graphite (0001) substrate, one impact of a neutral 5 eV Ar atom, 60° off-normal incidence, aimed along a line 1.80 Å from one top-layer C atom and 0.95 Å from another, substrate temperature 0 K by r²SCAN molecular dynamics (remark: one trajectory, not a mean) => greatest depth of the Ar (below the host's highest atom, negative above it) -2.26 Å, closest approach of the projectile to any C atom 2.52 Å